With r2SCAN, we obtain for Mg3Mn2Ga7 (space group C2/c, monoclinic) a volume of 18 Å³ per atom.